Simulation summary

SmScSi (I4/mmm, No. 139) was studied in HSE12s, where its net magnetic moment equals 2.0 μB/atom. a (100)-oriented UCuPO surface (P4/nmm, No. 129) (7.4 Å thin film) was studied in LDA+U, where its net magnetic moment equals 0.5 μB/atom. Within HSE06 hybrid DFT, a (10-10) thin film of Zr3RhCo2Ga3 (thickness ≈ 12 Å, indices referred to the ordered cell, Mn substituted for the outermost Co) (remark: doubtful: the result may owe much to the strain of another method's geometry) is found to have a net magnetic moment of 0.2 μB/atom. a (0001)-oriented PuCl3 surface (P63/m, No. 176) (6.2 Å thin film) was studied in r2SCAN meta-GGA (remark: doubtful: the cell isn't fully relaxed), where its net magnetic moment equals 1.2 μB/atom. a (11-20)-oriented VO surface (R-3m, No. 166) (6.6 Å thin film) was studied in DFT (PBEsol) (remark: doubtful), where its net magnetic moment equals 0.3 μB/atom. Within r2SCAN meta-GGA, Ti5Co4Al (P4/mmm, No. 123) (remark: doubtful: it relaxed to a cell whose proportions differ from the given one's by over 8%) is found to have a net magnetic moment of 0.5 μB/atom. Within r2SCAN meta-GGA, a 2D form of VTe4 (P4/nbm, No. 125) (2 monolayers) is found to have a net magnetic moment of 0.2 μB/atom. Within r2SCAN meta-GGA, the (100) surface of Cs2MoOCl5 (I4mm) (14.3 Å film) is found to have a net magnetic moment of 0.1 μB/atom. FeCo2Si2 (Pmma, No. 51) was studied in r2SCAN meta-GGA, where its net magnetic moment equals 0.6 μB/atom. Within DFT (PBEsol), MnCu3O4 (Fmmm, No. 69) is found to have a net magnetic moment of 0.4 μB/atom. Within HSE06 hybrid DFT, BaCrP2O7 (P-1) is found to have a net magnetic moment of 0.4 μB/atom. Within LDA+U, a (100)-oriented dittmarite-type KH2MnPO5 surface (8.5 Å thin film) (remark: not the ground state) is found to have a net magnetic moment of 0.5 μB/atom.